According to GW (G₀W₀@HSE06), tetragonal RbCsSe (space group P4/nmm) has a theoretical bandgap of 3.36 eV.

According to r2SCAN meta-GGA, the (101) surface of Mg4NiCu (space group P4/mcc) (4.0 Å film) has a theoretical bandgap of 0.00 eV.

According to DFT-LDA, the (110) surface of cubic CuNiMg2 (space group Fm-3m) (6.5 Å film) has a theoretical bandgap of 0.00 eV.

According to HSE06 hybrid DFT, orthorhombic CaSrBa2P2O (space group Immm) has a theoretical bandgap of 1.13 eV.

According to HSEsol, the (101) surface of Hf5Ru4Zn (space group P4/mmm) (12.6 Å film) has a theoretical bandgap of 0.00 eV.

According to HSE06 hybrid DFT, tetragonal WCrAgScO8 (space group I-4m2) has a theoretical bandgap of 1.81 eV.

According to HSE06 hybrid DFT, a (10-10) film of CrIr5 (about 12 Å thick ({11-20} on the underlying hexagonal axes)) has a theoretical bandgap of 0.00 eV.

According to MVS, triclinic SnAu2SrSe3S (space group P1) has a theoretical bandgap of 1.04 eV.

At the HSE06 hybrid DFT level, the (100) surface of tetragonal Rh4Ir5 (space group I4/mmm) (12.1 Å film) shows a theoretical bandgap of 0.00 eV.

At the HSE06 hybrid DFT level, the (110) surface of tetragonal PtZr2Mg (space group P4mm) (4.7 Å film) shows a theoretical bandgap of 0.00 eV.

According to HISS, the (010) surface of monoclinic YO2 (space group C2/m) (3.7 Å film) has a theoretical bandgap of 4.87 eV.

According to HISS, the (001) surface of orthorhombic Ni2Fe (space group Cmcm) (8.7 Å film) has a theoretical bandgap of 0.00 eV.

According to N12, the (10-10) surface of rhombohedral CdPb3S2Se2 (space group R-3m) (3.6 Å film) has a theoretical bandgap of 0.23 eV.

At the HSE06 hybrid DFT level, the (100) surface of orthorhombic Ni2Sc2Si (space group Immm) (3.9 Å film) shows a theoretical bandgap of 0.00 eV.

According to HSE12s+SOC, the (11-20) surface of rhombohedral InPdPtLa (space group R3m) (9.2 Å film) has a theoretical bandgap of 0.00 eV.

According to HSE06 hybrid DFT, a (110)-oriented slab of AlNiLaMg (about 8 Å thick (on the ordered crystal's own axes), with Ga for the outermost Al) has a theoretical bandgap of 0.00 eV.

According to HSE06 hybrid DFT, trigonal Au2MgSrGe2 (space group P-3m1) has a theoretical bandgap of 0.00 eV.

At the HSE06 hybrid DFT level, a (001)-oriented slab of Al2RhLa (about 11 Å thick (on the ordered crystal's own axes), with Ga for the outermost Al) shows a theoretical bandgap of 0.00 eV.

According to r2SCAN+D3(BJ), K3GaH6 (space group Fm-3m) has a theoretical bandgap of 2.30 eV.

According to rev-vdW-DF2, the (100) surface of orthorhombic K3F2Br (space group Immm) (12.8 Å film) has a theoretical bandgap of 3.38 eV.

At the mTASK level, the (010) surface of monoclinic AlAuS2 (space group P2/c) (10.6 Å film) shows a theoretical bandgap of 2.34 eV.

At the DFT (PBEsol) level, the (10-10) surface of trigonal K2CsAt3 (space group P-3m1) (13.5 Å film) shows a theoretical bandgap of 2.19 eV.

According to HSE06 hybrid DFT, the (100) surface of tetragonal Cu2BeBr4 (space group I-42m) (11.2 Å film) has a theoretical bandgap of 3.92 eV.

According to HSEsol, the (110) surface of tetragonal Zn2Pd3Nb (space group P4/mmm) (8.0 Å film) has a theoretical bandgap of 0.00 eV.